{"formula": "MgLa2TiO6", "sg": "R-3", "xc": "DFT-HSE06", "crystal density [g cm⁻³]": 6.144, "mean NN distance [Å]": 2.047, "cell parameter a [Å]": 5.578, "length of lattice vector c [Å]": 13.42, "⟨dNN⟩ (Ti site, 6-fold coordination) [Å]": 1.948}
{"formula": "MgLaAlO4", "sg": "Aem2", "xc": "DFT-r2SCAN", "crystal density [g cm⁻³]": 4.592, "mean NN distance [Å]": 1.900, "cell parameter a [Å]": 5.215, "lattice constant b [Å]": 5.568, "length of lattice vector c [Å]": 12.66, "⟨dNN⟩ (Al site, 4-fold coordination) [Å]": 1.795}
{"formula": "Ba2Cd4InSi3", "sg": "P-4m2", "xc": "DFT-r2SCAN", "crystal density [g cm⁻³]": 6.072, "mean NN distance [Å]": 2.892, "cell parameter a [Å]": 4.667, "length of lattice vector c [Å]": 11.59, "average distance from the Cd site to its first coordination shell [Å]": 2.797}
{"formula": "CsS3Br", "sg": "R3m", "xc": "DFT-PBEsol", "crystal density [g cm⁻³]": 3.150, "mean NN distance [Å]": 2.572, "cell parameter a [Å]": 7.334, "length of lattice vector c [Å]": 10.49, "⟨dNN⟩ (Br site, 3-fold coordination) [Å]": 3.019}
{"formula": "MnCo7", "sg": "P-6m2", "xc": "DFT-PBEsol", "remark": "doubtful", "crystal density [g cm⁻³]": 9.441, "mean NN distance [Å]": 2.420, "cell parameter a [Å]": 4.920, "length of lattice vector c [Å]": 3.922, "⟨dNN⟩ (Mn site, 12-fold coordination) [Å]": 2.443}
{"formula": "ZrAgSn", "sg": "P-62m", "xc": "DFT-r2SCAN", "crystal density [g cm⁻³]": 8.492, "mean NN distance [Å]": 2.841, "cell parameter a [Å]": 8.066, "length of lattice vector c [Å]": 3.309, "⟨dNN⟩ (Sn site, 12-fold coordination) [Å]": 3.100}
{"formula": "NaCdCO3F", "sg": "P-6m2", "xc": "DFT-r2SCAN", "crystal density [g cm⁻³]": 3.873, "mean NN distance [Å]": 1.727, "cell parameter a [Å]": 4.989, "length of lattice vector c [Å]": 4.265, "⟨dNN⟩ (Na site, 9-fold coordination) [Å]": 2.733}
{"formula": "TiSSe", "sg": "Pc", "xc": "DFT-r2SCAN", "crystal density [g cm⁻³]": 3.188, "mean NN distance [Å]": 2.312, "cell parameter a [Å]": 6.516, "lattice constant b [Å]": 8.032, "length of lattice vector c [Å]": 6.528, "conventional-cell β [°]": 104.3}
{"formula": "Co7Ru", "sg": "I4/mmm", "xc": "DFT-r2SCAN", "crystal density [g cm⁻³]": 9.291, "mean NN distance [Å]": 2.435, "cell parameter a [Å]": 4.004, "length of lattice vector c [Å]": 11.45, "⟨dNN⟩ (Ru site, 14-fold coordination) [Å]": 2.647}
{"formula": "LaPtPdIn2", "sg": "P4/nmm", "xc": "DFT-PBEsol", "crystal density [g cm⁻³]": 10.10, "mean NN distance [Å]": 2.795, "cell parameter a [Å]": 4.261, "length of lattice vector c [Å]": 12.13, "average distance from the In site to its first coordination shell [Å]": 2.720}
{"formula": "Mg2GeSn3O6", "sg": "Cm", "xc": "DFT-HSE06", "crystal density [g cm⁻³]": 4.565, "mean NN distance [Å]": 2.063, "cell parameter a [Å]": 15.85, "lattice constant b [Å]": 5.326, "length of lattice vector c [Å]": 5.254, "conventional-cell β [°]": 109.9}
{"formula": "CrPd9Ag2", "sg": "P4/mmm", "case": "spins alternating (110) planes", "xc": "DFT-r2SCAN", "crystal density [g cm⁻³]": 11.21, "mean NN distance [Å]": 2.736}
{"formula": "Fe3Co4Mn3", "sg": "P3m1", "xc": "DFT-r2SCAN", "crystal density [g cm⁻³]": 7.622, "mean NN distance [Å]": 2.524, "cell parameter a [Å]": 2.621, "length of lattice vector c [Å]": 20.81, "⟨dNN⟩ (Mn site, 12-fold coordination) [Å]": 2.612}
{"formula": "HfTaCoSi2", "sg": "I-4m2", "xc": "DFT-PBEsol", "crystal density [g cm⁻³]": 10.27, "mean NN distance [Å]": 2.471, "cell parameter a [Å]": 3.758, "length of lattice vector c [Å]": 10.87, "⟨dNN⟩ (Hf site, 8-fold coordination) [Å]": 2.891}
{"formula": "TiN", "sg": "F-43m", "observed": "TiN (cubic, Fm-3m): density 5.44 g/cm³ (theoretical (X-ray) density)", "xc": "DFT-r2SCAN", "crystal density [g cm⁻³]": 4.267, "mean NN distance [Å]": 1.985, "cell parameter a [Å]": 4.584, "minimum distance from Ti to any other atom [Å]": 1.985}
{"formula": "ordered AlTe0.5Se0.5", "sg": "P6_3mc", "xc": "HSE06+D3", "crystal density [g cm⁻³]": 3.796, "mean NN distance [Å]": 2.542, "cell parameter a [Å]": 3.905, "length of lattice vector c [Å]": 17.26, "⟨dNN⟩ (Al site, 4-fold coordination) [Å]": 2.559}
{"formula": "KPbTa2O6", "sg": "Fm-3m", "case": "-2% axial strain in the [110] direction", "xc": "DFT-r2SCAN", "crystal density [g cm⁻³]": 9.027, "mean NN distance [Å]": 2.164, "min. Pb–1NN distance [Å]": 2.790, "first-shell Pb bond distance (max.) [Å]": 2.877, "mean ε_trans [%]": 0.659}
{"formula": "Hf4O5", "sg": "I4/m", "xc": "DFT-r2SCAN", "crystal density [g cm⁻³]": 12.45, "mean NN distance [Å]": 2.154, "cell parameter a [Å]": 6.965, "length of lattice vector c [Å]": 4.365, "⟨dNN⟩ (Hf site, 6-fold coordination) [Å]": 2.223}
{"formula": "Co7Ir", "sg": "I4/mmm", "xc": "DFT-PBEsol", "crystal density [g cm⁻³]": 11.28, "mean NN distance [Å]": 2.409, "cell parameter a [Å]": 4.071, "length of lattice vector c [Å]": 10.74, "average distance from the Co site to its first coordination shell [Å]": 2.547}
{"formula": "AgCuTeO4", "sg": "I-4", "xc": "DFT-r2SCAN", "crystal density [g cm⁻³]": 5.735, "mean NN distance [Å]": 1.968, "cell parameter a [Å]": 5.945}
{"formula": "LuGaO3", "sg": "P63/mmc", "observed": "LuGaO3 (phase not stated): density 8.8 g/cm³", "xc": "DFT-r2SCAN", "crystal density [g cm⁻³]": 8.093, "mean NN distance [Å]": 1.989, "cell parameter a [Å]": 3.442, "length of lattice vector c [Å]": 11.71, "minimum distance from Ga to any other atom [Å]": 1.909}
{"formula": "Mg3Al2S5Se", "sg": "R3", "xc": "DFT-HSE06", "crystal density [g cm⁻³]": 2.351, "mean NN distance [Å]": 2.337, "cell parameter a [Å]": 6.932, "length of lattice vector c [Å]": 18.64, "⟨dNN⟩ (Mg site, 4-fold coordination) [Å]": 2.471}
{"formula": "SrIr3Al2", "sg": "P6/mmm", "xc": "DFT-r2SCAN", "crystal density [g cm⁻³]": 11.27, "mean NN distance [Å]": 2.643, "cell parameter a [Å]": 5.631, "length of lattice vector c [Å]": 3.854, "⟨dNN⟩ (Al site, 6-fold coordination) [Å]": 2.521}
{"formula": "VRuCoAl", "sg": "P4mm", "xc": "DFT-r2SCAN", "crystal density [g cm⁻³]": 7.850, "mean NN distance [Å]": 2.513, "cell parameter a [Å]": 2.954, "length of lattice vector c [Å]": 5.767, "⟨dNN⟩ (Al site, 14-fold coordination) [Å]": 2.718}
{"formula": "Cr3Ge", "sg": "Fm-3m", "observed": "Cr3Ge (cubic, Pm-3n): density 7.28 g/cm³", "xc": "DFT-PBEsol", "remark": "doubtful", "crystal density [g cm⁻³]": 7.963, "mean NN distance [Å]": 2.492, "cell parameter a [Å]": 5.756, "⟨dNN⟩ (Cr site, 8-fold coordination) [Å]": 2.492}
{"formula": "Hf2ZrSiO8", "sg": "Pm", "xc": "DFT-PBEsol", "crystal density [g cm⁻³]": 4.536, "mean NN distance [Å]": 1.859, "cell parameter a [Å]": 6.193, "lattice constant b [Å]": 3.887, "length of lattice vector c [Å]": 9.190, "conventional-cell β [°]": 90.15}
{"formula": "Ta3Mo4", "sg": "I4/mmm", "xc": "DFT-r2SCAN", "crystal density [g cm⁻³]": 13.33, "mean NN distance [Å]": 2.753, "cell parameter a [Å]": 3.203, "length of lattice vector c [Å]": 22.50, "average distance from the Mo site to its first coordination shell [Å]": 2.889}
{"formula": "In2Pd6B", "sg": "Fm-3m", "xc": "DFT-PBEsol", "crystal density [g cm⁻³]": 10.93, "mean NN distance [Å]": 2.247, "cell parameter a [Å]": 8.113, "⟨dNN⟩ (In site, 12-fold coordination) [Å]": 2.869}
{"formula": "Cr3WTi2C6", "sg": "C2/m", "xc": "DFT-r2SCAN", "crystal density [g cm⁻³]": 7.311, "mean NN distance [Å]": 2.115, "cell parameter a [Å]": 5.266, "lattice constant b [Å]": 9.119, "length of lattice vector c [Å]": 5.112, "conventional-cell β [°]": 110.1}
{"formula": "Ba2Al2O5", "sg": "P4/mmm", "xc": "DFT-HSE06", "crystal density [g cm⁻³]": 5.699, "mean NN distance [Å]": 2.066, "cell parameter a [Å]": 3.827, "length of lattice vector c [Å]": 8.128, "⟨dNN⟩ (Al site, 5-fold coordination) [Å]": 1.916}
{"formula": "In3AlAs2Sb2", "sg": "P3m1", "xc": "DFT-r2SCAN", "crystal density [g cm⁻³]": 5.247, "mean NN distance [Å]": 2.647, "cell parameter a [Å]": 4.388, "length of lattice vector c [Å]": 14.52, "⟨dNN⟩ (Al site, 4-fold coordination) [Å]": 2.584}
{"formula": "Sr4TaNbN2O6", "sg": "Amm2", "xc": "DFT-HSE06", "crystal density [g cm⁻³]": 6.029, "mean NN distance [Å]": 2.128, "cell parameter a [Å]": 5.715, "lattice constant b [Å]": 12.48, "length of lattice vector c [Å]": 5.778, "⟨dNN⟩ (Nb site, 6-fold coordination) [Å]": 2.033}